DFT results

Li2CdSnS4 (space group C2/m) | HSE06+D3 | total magnetic moment per atom: 0.00 μ_B/atom
Er4Mg7Ge6 (space group C2/m) | DFT-r2SCAN | formation energy: -0.59 eV/atom
titanium tantalum sulfide TiTa3S6 (space group P6_3/mcm, No. 193) | rev-vdW-DF2 | V/N: 17.7 A^3/atom
niobium iridium boride Nb3Ir2B4 (space group Immm, No. 71), (010)-oriented surface | RPBE | O adsorption energy (RPBE): 0.30 eV | CO adsorption energy using the revised PBE functional of Hammer, Hansen and Nørskov: -1.94 eV | RPBE adsorption energy difference ΔE_O − ΔE_CO: 2.23 eV
HfCa4P2Se3 (space group R-3m, No. 166) | r2SCAN+rVV10 | V/N: 23.5 A^3/atom
tantalum nitride Ta5N6 (space group P6_3/mcm, No. 193) | DFT-r2SCAN | shear elastic modulus: 181 GPa | elastic modulus (E): 453 GPa
zirconium telluride Zr5Te6 (space group P6_3/mmc, No. 194) | r2SCAN+rVV10 (remark: the magnetic order is undecided) | largest local moment: 0.32 μB | magnetization: 0.06 T | Fermi-level spin polarization magnitude: 45 % | energetic preference for ferromagnetism over the lowest-lying alternative ordering: 1 meV per magnetic atom
Ta2CS (0001) (space group P-3m1, No. 164) | DFT-r2SCAN | surface energy σ: 0.04 J m-2
BaCa7Mn15BeP16 (space group Cm) | DFT-r2SCAN | formation energy ΔE_cp relative to the most competing phases: 35 meV atom⁻¹
potassium lithium zinc sulfide K2Li2Zn3S5 (space group I-4, No. 82) | DFT-r2SCAN | formation energy: -1.23 eV/atom
SrZn12 intermetallic (space group I4/mmm, No. 139) | DFT-r2SCAN | bulk elastic modulus: 75 GPa
ZnCu2SiTeS3 (space group Cm, No. 8) | DFT-HSE06 | calculated E_g^dir: 1.93 eV | calculated SOC-corrected band gap: 1.85 eV | mass per unit volume: 4.56 g/cm^3 | formation energy ΔE_cp relative to the most competing phases: 46 meV atom⁻¹
LiOH·H2O (space group Pm, No. 6) | r2SCAN+D4 | bulk elastic modulus: 40 GPa
PtSn2Se2 (space group Pca21) | r2SCAN+rVV10 | total magnetic moment per atom: 0.00 μ_B/atom
niobia (space group P2_12_12, No. 18) | DFT-r2SCAN | total magnetic moment per atom: 0.00 μ_B/atom
Nb4C2N (space group I4/mmm) | DFT-r2SCAN | shear elastic modulus: 156 GPa | elastic modulus (E): 394 GPa
lanthanum bismuth gallium oxide La3Bi2Ga3O12 (space group I4_1/acd, No. 142) | DFT-r2SCAN | total magnetic moment per atom: 0.00 μ_B/atom
rubidium sodium bismuth telluride RbNa2BiTe3 (space group P2_13, No. 198) | r2SCAN+rVV10 | V/N: 35.1 A^3/atom
V6CdPbTl4O24 (space group C2/m, No. 12) | r2SCAN+U | mass per unit volume: 5.81 g/cm^3 | formation energy ΔE_cp relative to the most competing phases: 10 meV atom⁻¹
Na16Li4H2(CH3)(CN2)8(NH2) (space group P1, No. 1) | r2SCAN+rVV10 | total magnetic moment per atom: 0.00 μ_B/atom
Hf4AsN4Te (space group P2/m, No. 10) | DFT-r2SCAN | mass per unit volume: 10.26 g/cm^3 | cohesive energy (E_coh): 6.56 eV/atom | DOS at E_F: 0.12 per eV per atom
magnesium mercury arsenide MgHgAs4 (space group F222, No. 22) | DFT-r2SCAN | formation energy: -0.18 eV/atom
lutetium rhodium oxide LuRhO3 (space group Pnma, No. 62) | DFT-HSE06 | calculated E_g^dir: 2.79 eV [experiment: band gap 2.2 eV (perovskite, approximate value)]
manganese boride Mn3B (space group Cmcm, No. 63), (011)-oriented surface | DFT-r2SCAN | surface energy σ: 2.39 J m-2
Li2Sr2Mg2SiTeSe2 (space group P-3m1) | DFT-r2SCAN | mass per unit volume: 3.57 g/cm^3 | formation energy ΔE_cp relative to the most competing phases: 50 meV atom⁻¹ | cohesive energy (E_coh): 3.54 eV/atom
lithium yttrium magnesium telluride LiYMgTe3 (space group P6_322, No. 182) | r2SCAN+rVV10 | V/N: 27.7 A^3/atom
Zn8Be8Ge15RuN32 (space group P-4, No. 81) | B3LYP | V/N: 10.5 A^3/atom
yttrium molybdenum oxide Y6MoO12 (space group R-3, No. 148) | DFT-HSE06 | V/N: 13.4 A^3/atom
potassium magnesium zinc arsenide K2MgZnAs2 (space group P-4m2, No. 115), (001)-oriented surface | r2SCAN+rVV10 | ionisation potential from a semi-local functional: 1.81 eV | semilocal EA: 0.66 eV
MgB2C2 (100) (space group Pbcn, No. 60) | DFT-PBEsol (remark: may be polar) | surface energy σ: 1.58 J m-2
Ti3S4 (space group P-3m1) | r2SCAN+rVV10 | formation energy: -1.59 eV/atom
Co2Ir3 (space group C2/m) | DFT-r2SCAN | bulk elastic modulus: 276 GPa